Task: estimate the r²SCAN result for Pt3CuAl (Cmcm).
Answer: net magnetic moment μ 0.0 μB/atom